Formula, Space group, Case, Theory, Remark, Result
non-crystalline InGaZnO₄ formed by cooling at 3 kelvin per picosecond, -, "Zn atom (bonded to 4 O; 3.94 Å from the defect) at an O vacancy holding one H (charge -1; as H on metal; the missing O was bonded to 2 In and 1 Ga; nearest metals Ga at 1.5 Å, In at 1.8 Å, In at 2.3 Å, Zn at 3.1 Å and Zn at 3.2 Å)", HSE06 on r²SCAN geometries, "such values missed their lab check; a learned potential made the glass; it may ionize in a larger cell; metals trap two of the electrons, and in HSE06 such forms are almost never as stable as charge +1", ⁶⁷Zn quadrupole coupling constant (C_Q) 11.6 MHz
ZrN, "Fm-3m, no. 225", "V_N–H complex, H next to 6 Zr", DFT-r2SCAN, -, "ħω_min of the three H normal modes (frozen host) 98 meV; H LVM energy (middle of 3 modes, fixed host) 98 meV; energy of the highest of the three local vibrational modes of H in a frozen host lattice 98 meV"
(0001)-oriented β-Si₃N₄ covered by NH₂ and NH species at respective areal densities of 6.0 and 6.0 per nm², -, "etch step (*N)2(*NH)SiF + HF(g) → (*N)2SiF2···*NH2 (HF adding across the Si-N back bond (to *NH); biaxially strained by +2%), 1.56 nm² cell", transition-state theory on RPBE//r²SCAN+rVV10, r2SCAN+rVV10 missed its lab check on barriers, log10 of the reaction rate per free site in s⁻¹ from the gas phase at 1 Torr and 25 °C -17.5; log10 of the reaction rate per free site in s⁻¹ from the gas phase at 1 Torr and 250 °C -9.0; log10 of the reaction rate per free site in s⁻¹ from the gas phase at 1 Torr and 600 °C -4.5; log10 of the rate constant in s⁻¹ for passage from the adsorbed state through the TS at 25 °C -11.9; log10 of the rate constant in s⁻¹ for passage from the adsorbed state through the TS at 250 °C -1.9
180° wall between polar domains on the (10-10) plane of wurtzite Ga₀.₇₅₀In₀.₂₅₀N, -, "the zigzag inversion boundary IDB*, one random arrangement of 216 sites", r²SCAN on r²SCAN+rVV10 geometries, not checked against measurements, DW energy 272 mJ/m²; average domain wall migration barrier per unit area for a one-step advance of a flat wall 514 mJ/m²
gaseous Si(NiPr2), -, name: (diisopropylamido)silicon, ωB97M-V without VV10//ωB97X-D3(BJ), not checked against measurements, isotropic static electronic polarizability 17.9 Å³
the gas-phase dissociation InCl(NH2)⁻ → In(NH2) + Cl⁻, -, -, ωB97M-V//ωB97X-D3(BJ), not checked against measurements, fragmentation energy at 0 K 1.26 eV
gas-phase DI process e⁻ + SiCl(OH)₃ → 2e⁻ + SiCl(OH)₂⁺ + OH, -, -, CCSD(T)//ωB97X-D3(BJ), not checked against measurements, thermochemical threshold Eth(0 K) 12.94 eV
a free-standing (011) film of 4 cation layers cut from polar orthorhombic (Pca21) HfO2, -, "polar axis c, with 3 H2O taken up on each face and 1 × (H⁺ taken off on the positive face and H⁺ added on the negative face) per 37 Å² cell", r²SCAN+rVV10, not checked against measurements, mean M–(μ_3-O) bond distance on the face with negative bound charge 2.09 angstrom; ⟨q_Bader⟩ of O bound to 3 cations at the P− face -1.31 e; mean bond distance to the cation for 1-coordinate OH on the negatively polarised face 2.08 angstrom; mean q_Bader of OH bound to 1 cation (P− surface) -0.67 e; mean metal–OH distance for OH bonded to 2 metal atoms at the negative polar face 2.20 angstrom; average net Bader charge of 2-fold cation-coordinated OH at the negative polar surface -0.71 e
zinc-blende BP, F-43m, H on P's site, DD-RSH-CAM, a charge may not be stable, ε(2+/+) − Ev 0.06 eV; Ec − ε(2+/+) 1.89 eV
CH₃NCH₂(ads) → CH₃NCH(ads) + H(ads) on the W(110) surface, -, -, r²SCAN+rVV10//rev-vdW-DF2, the same calculation in rev-vdW-DF2 missed its lab check, "forward barrier Ea,fwd, referenced to the adsorbed reactant 0.28 eV; TS energy vs. gas-phase reactant -2.90 eV"
"AlN (10-10) surface, NH₂:Al = 1:1 and H:N = 1:1 in the top layer, NH₂ on Al and H on N", -, "reaction N-H* + TiCl4 → N-TiCl3* + HCl (first ligand exchange), 0.93 nm² cell", RPBE//r²SCAN+rVV10, not checked against measurements; other bonds change too, "ΔE_rxn from the separated reactants to the separated products 0.47 eV; reaction energy from separated reactants to adsorbed products, before desorption -0.30 eV; desorption energy of the gas-phase product 0.77 eV"
amorphous oxide with a metal composition of In:Ga:Zn = 4:1:1, -, "O atom (bonded to 3 In and 1 Ga at 2.11 to 2.19 Å), defect-free, quenched sample 3", LAK on r²SCAN geometries, such values missed their lab check; a learned potential made the glass, ¹⁷O C_Q -2.19 MHz
O2 adsorbed on Si-terminated tetragonal MoSi2(112) precovered with 7.3 O per nm², -, 1.24 nm² cell, RPBE//rev-vdW-DF2, the same calculation in rev-vdW-DF2 missed its lab check on clean surfaces; the surface itself rearranges; the layer rearranges into a lower form than its reference; an adsorbed state may be short-lived; it may split as it lands; the layer has a lower arrangement that the search missed; may include a further rebuilding of the surface, energy of adsorption (negative = exothermic) -2.97 eV
amorphous In-Zn oxide (In:Zn = 1:3), -, "In atom (bonded to 6 O; 3.31 Å from the defect) at interstitial H (charge -1; as a hydroxyl; nearest metals Zn at 2.2 Å, Zn at 2.4 Å, Zn at 2.4 Å, In at 2.6 Å and Zn at 2.7 Å)", DFT-r2SCAN, "such values missed their lab check, which had only other elements; a learned potential made the glass; it may ionize in a larger cell; metals trap two of the electrons, and in HSE06 such forms are almost never as stable as charge +1; includes a lasting rearrangement of the glass", ¹¹⁵In NMR quadrupolar coupling parameter C_Q -288 MHz; EFG tensor asymmetry 0.31
pseudomorphic Os on Re(0001), -, -, DFT-PBEsol, the same calculation in r2SCAN+rVV10 missed its lab check on wetting, "ΔEf (ML 1) per atom vs. unstrained bulk metal, negative for wetting -0.14 eV; layer 2 addition energy per atom, relative to the equilibrium bulk metal 0.24 eV; layer 3 addition energy per atom, relative to the equilibrium bulk metal -0.01 eV; energy per unit area to cover the bare substrate with one monolayer taken from the bulk metal -0.35 J/m²; Eb(1 ML) = (E_slab + N E_atom − EML/slab)/N 9.60 eV; energy change per atom on swapping the first monolayer with the substrate's outermost layer 0.09 eV"
SiO₂, "P3₁21, no. 152", "α-quartz structure, in compression along [0001], other stresses relaxed", DFT-r2SCAN, -, deformation energy (12% compressive strain) 65.8 meV/atom
amorphous AlOF, -, "reaction Al* + 3 F* + 2 CO(g) → Al vacancy + AlF3(CO)2(g) at a top Al atom (originally bonded to 4 F and 2 O), in a rebuilt form of the surface, 1.39 nm² cell", r²SCAN+rVV10, not checked against measurements; one site of one small amorphous model, ΔE_overall per atom removed 4.42 eV
elementary step *Hf(NH₃)Cl₄ → *Hf(HCl)(NH₂)Cl₃ on the Hf/N-terminated (100) surface of HfN, -, -, r²SCAN+rVV10//rev-vdW-DF2, this method puts whole depositions too far uphill; the program warned about an electronic state, reaction energy with each species adsorbed separately 1.64 eV
the gas-phase dissociation SeCl(NMe2)⁺ → SeCl⁺ + NMe2, -, -, ωB97M-V//ωB97X-D3(BJ), not checked against measurements, fragmentation energy at 0 K 3.47 eV
gaseous WO(OH)⁺, -, "triplet, cation of: hydroxooxotungsten", ωB97X-D3(BJ), -, q_Hirshfeld(W) 1.15 e; Hirshfeld charge on the terminal O atom bonded to the central W -0.18 e; Hirshfeld charge on the OH ligand 0.04 e; Hirshfeld spin density on W 1.94; Hirshfeld spin on the terminal O bound directly to the central W -0.02; Hirshfeld spin population of the OH ligand 0.08
Si-I, -, "yttrium interstitial defect, charge 0, spin 3/2, about Td symmetry, nucleus: Si with 4 Si at 2.30 to 2.50 Å and 1 Y at 2.57 Å, 2.57 Å from the atom with the most spin, mean of 4 alike", DFT-HSE06, the ground state is unsure; probably depends on the cell's size; the isotropic part lacks core polarization, ²⁹Si isotropic hf coupling (Axx + Ayy + Azz)/3 -25.5 MHz; A_dip(²⁹Si) (A∥ = A_iso + 2A_dip) -1.14 MHz
SiI₂ on the Si-terminated (10-12) surface of NbSi₂, -, -, r²SCAN+rVV10//rev-vdW-DF2, "the same calculation in rev-vdW-DF2 missed its lab check; the surface itself rearranges; some starts fell apart, so it may be short-lived", energy of adsorption (negative = exothermic) -2.86 eV; formation energy w.r.t. HI(g) + SiH₄(g) + H₂(g) -2.68 eV
ferroelectric LiNbO₃, -, magnesium-on-niobium substitution, DFT-r2SCAN, this charge state isn't settled, "nearest-neighbour Mg–O distance, charge state +3 1.87 angstrom; off-center displacement of Mg (charge state +3) 0.63 angstrom"
isolated neutral N–S atom pair, -, lowest electronic state found, scalar-relativistic r²SCAN, -, HOMO energy at 0.8 Å -3.81 eV; HOMO energy at 0.9 Å -3.59 eV; HOMO energy at 1 Å -3.66 eV; HOMO energy at 1.1 Å -3.86 eV; HOMO energy at 1.2 Å -4.16 eV; HOMO energy at 1.3 Å -4.52 eV